Q: What does r2SCAN+rVV10 give for C40H26K2O8 [C2/c]?
A: The energy separation between the two highest valence bands is 0.00 eV.

Task: estimate the r²SCAN result for PtIrRh2La6 [R3].
Answer: reflection dip wavelength λ_dip 570 nm and reflectivity at the bottom of the spectral dip 43 %

Q: What does r²SCAN give for In2Pt2Rh4B [I4/mmm]?
A: The elastic tensor component C11 is 330 GPa, the elastic tensor component C12 is 138 GPa, the elastic tensor component C13 is 181 GPa, the elastic tensor component C33 is 301 GPa, the elastic tensor component C44 is 88.9 GPa and the elastic tensor component C66 is 68.4 GPa.

Task: estimate the r²SCAN result for LaMnAgGe2 [I-4m2].
Answer: reflectance at a wavelength of 450 nm 49 %, reflectance at a wavelength of 550 nm 48 %, reflectance at a wavelength of 633 nm 46 % and reflectance at a wavelength of 650 nm 46 %

Q: What does r2SCAN+rVV10 give for La4CaTe5 [I4/m]?
A: The average Bader volume of Ca is 14.8 Å^3, the average Bader volume of La is 24.9 Å^3 and the average Bader volume of Te is 43.8 Å^3.

Task: estimate the r2SCAN+rVV10 result for SnLaRbS4 [P21/m].
Answer: dNN(Sn–S) 2.35 Å, dNN(La–S) 2.93 Å and dNN(Rb–S) 3.25 Å

Q: What does r²SCAN give for AlCuHf [Amm2]?
A: The size of the spin moment per hafnium atom with spin-orbit interaction included is 0.44 Bohr magnetons and the total spin moment M_spin with spin–orbit coupling (SOC) is 0.84 μB per formula unit.

Task: estimate the r2SCAN+rVV10 shifted to the HSE06 gap result for Li2TeI6 [R-3].
Answer: n(0) 2.69, high-frequency dielectric constant ε∞ 7.24, real refractive index (589 nm) 3.26, static electronic birefringence 0.053, birefringence at 589 nm 0.123 and E_onset (direct absorption, α = 1/μm) 2.59 eV